First-principles data

tetragonal Pt2 Rh5 (I4/mmm, tetragonal), neutral Rh monovacancy (site 1 of 3), calculated in a cell of 35 atoms by DFT (PBEsol) -> electronic density of states near the Fermi level (within about 0.4 eV) 1.440 states/eV per atom
tetragonal Fe1 Ir1 Ti2 (P4/mmm, tetragonal), neutral Fe monovacancy, calculated in a cell of 32 atoms by optB88-vdW -> electronic density of states near the Fermi level (within about 0.4 eV) 0.829 states/eV per atom, spin polarisation in the vicinity of the Fermi level 19.18 %, net μ_spin per cell 2.414 Bohr magnetons, largest atomic spin magnetic moment 0.887 Bohr magnetons
orthorhombic Co6 Cu1 Ni3 (Amm2, orthorhombic) by BEEF-vdW -> electronic density of states near the Fermi level (within about 0.4 eV) 1.054 states/eV per atom, spin polarisation in the vicinity of the Fermi level -71.27 %, largest atomic spin magnetic moment 1.694 Bohr magnetons
tetragonal Ge4 Pd3 Rh1 Y2 (P-4m2, tetragonal), neutral Pd monovacancy (5-fold site), calculated in a cell of 40 atoms by TM -> electronic density of states near the Fermi level (within about 0.4 eV) 0.511 states/eV per atom
trigonal C2 N3 Nb5 Ta5 (P3m1, trigonal) by rev-vdW-DF2 -> electronic density of states near the Fermi level (within about 0.4 eV) 0.403 states/eV per atom
hexagonal Ag2 Mg3 Sr1 (P6/mmm, hexagonal), neutral H interstitial, calculated in a cell of 36 atoms by HISS -> electronic density of states near the Fermi level (within about 0.4 eV) 0.406 states/eV per atom
orthorhombic La2 Pt3 Rh1 Si4 (C222, orthorhombic) by DFT (PBEsol) -> electronic density of states near the Fermi level (within about 0.4 eV) 0.523 states/eV per atom
triclinic Mo1 N3 W2 (P1, triclinic) by DFT (r2SCAN) -> electronic density of states near the Fermi level (within about 0.4 eV) 0.530 states/eV per atom
cubic In1 Ni4 Tm1 (F-43m, cubic), neutral In monovacancy, calculated in a cell of 24 atoms by hybrid DFT (HSE06) (remark: doubtful) -> electronic density of states near the Fermi level (within about 0.4 eV) 0.454 states/eV per atom, net μ_spin per cell 13.19 Bohr magnetons
tetragonal Al1 Hf1 Pd14 (P4/mmm, tetragonal), neutral Pd monovacancy (site 5 of 5), calculated in a cell of 32 atoms by MS-B86bl -> electronic density of states near the Fermi level (within about 0.4 eV) 0.951 states/eV per atom
hcp Ru (P63/mmc), Zr substituting for Ru, 1 in 36 by hybrid DFT (HSE06) -> electronic density of states near the Fermi level (within about 0.4 eV) 0.626 states/eV per atom
CoAgCu4 (P4mm) by DFT (PBEsol) -> electronic density of states near the Fermi level (within about 0.4 eV) 0.620 states/eV per atom, spin polarisation in the vicinity of the Fermi level -50.70 %, largest atomic spin magnetic moment 1.576 Bohr magnetons
orthorhombic Ga1 Pd1 Pr1 (Pnma, orthorhombic) by HISS -> electronic density of states near the Fermi level (within about 0.4 eV) 0.405 states/eV per atom, spin polarisation in the vicinity of the Fermi level 12.32 %, largest atomic spin magnetic moment 2.005 Bohr magnetons
rhombohedral C5 Ta2 Ti3 (R-3m, rhombohedral) by BEEF-vdW -> electronic density of states near the Fermi level (within about 0.4 eV) 0.278 states/eV per atom
orthorhombic Sc1 Sn1 Zn1 (Pnma, orthorhombic), neutral Zn monovacancy, calculated in a cell of 24 atoms by DFT (PBEsol) -> electronic density of states near the Fermi level (within about 0.4 eV) 0.533 states/eV per atom
monoclinic S5 Sc5 Si1 (C2/m, monoclinic), Y incorporated on the Sc sublattice (site 1 of 3), substitution level 1/20 by optB88-vdW -> electronic density of states near the Fermi level (within about 0.4 eV) 0.234 states/eV per atom